Calculated properties

r2SCAN+rVV10 gives an antiparallel bilayer of GaSe-type AlTe on InSe with its upper layer shifted 7/12 of the cell's long diagonal from AbbA AccA stacking (sites lettered from the bottom, anions in capitals, strained to a common lattice, AbbA BaaB is at 1/3) (remark: not checked against measurements) an energy relative to AbbA BaaB stacking of 10.87 meV per unit cell, a van der Waals gap (distance between facing atomic planes) of 3.418 Å and a potential step (top vacuum minus bottom vacuum) of 105.7 mV.